We ran WC on Cs2Ga2AsPO in Cm (remark: doubtful: it includes the strain energy of another functional's geometry) and found that its energy of mixing from Cs2Ga2As2O and Cs2Ga2P2O in the C2/m structure is 3.186 meV/atom.
We ran r²SCAN on the (101) facet of AgAuIn<sub>4</sub> in P4/mmm (3.8 Å film) and found that its mean distance to the nearest neighbour is 2.780 Å, its distance between the film's outermost nuclei is 1.470 Å and its shortest distance between two atoms is 2.772 Å.
When a neutral H vacancy defect (Vac<sub>H</sub>) (site 2 of 4) in alpha′-aluminum hydride (72-atom cell) is calculated with GGA-PBEsol, the mean outward shift of the defect site's first shell of neighbours is -0.055 Å and the largest shift of a host atom is 0.086 Å.
When As incorporated on the Te sublattice (As<sub>Te</sub>) (site 2 of 2) in Ba<sub>4</sub>SeTe<sub>3</sub> in Pmmm (1 in 12) is calculated with TM, the net spin moment of the cell is 1 μB and the largest spin moment on one atom is 0.311 μB.
When a neutral Zr vacancy defect (Vac<sub>Zr</sub>) (site 1 of 3) in CGa<sub>6</sub>Zr<sub>10</sub> in P-31m (34-atom cell) is calculated with r²SCAN, the density of states within about 0.4 eV of the Fermi level is 0.783 states/eV per atom.
When Ag<sub>3</sub>Sr<sub>7</sub> in P6<sub>3</sub>mc is calculated with r2SCAN+SOC, the density of states within about 0.4 eV of the Fermi level is 0.851 states/eV per atom.
We ran r²SCAN on the (100) facet of CaGePtSi<sub>2</sub> in I4mm (6.4 Å film) and found that its mean distance to the nearest neighbour is 2.548 Å, its distance between the film's outermost nuclei is 4.538 Å and its shortest distance between two atoms is 2.320 Å.
When HfMg<sub>3</sub>Sc<sub>4</sub> in P4/mmm is calculated with GGA-PBEsol, the lowest optical phonon at the zone centre (negative if imaginary) is 62.93 cm⁻¹.
We ran HSE on a neutral S vacancy defect (Vac<sub>S</sub>) (site 2 of 5) in Pb<sub>7</sub>S<sub>5</sub>SeTe in Imm2 (28-atom cell) and found that its calculated gap between filled and empty levels is 0.150 eV.
We ran HSE on Au incorporated on the Si sublattice (Au<sub>Si</sub>) (6-fold site) in BaO<sub>9</sub>Si<sub>4</sub> in P-6c2 (1 in 8) and found that its substitution energy is 10.62 eV.
When the (100) surface of RbBaBr3 in Pmmn (4.9 Å film) is calculated with LDA, the electron affinity is 2.70 eV.
When Zr incorporated on the Hf sublattice (Zr<sub>Hf</sub>) (10-fold site) in Hf<sub>4</sub>Ni<sub>3</sub>P<sub>8</sub> in P-4m2 (25% Zr) is calculated with PBEsol+DMFT, the largest lasting moment of a d shell in the paramagnet is 0.053 μB and the largest instantaneous moment of a d shell is 0.979 μB.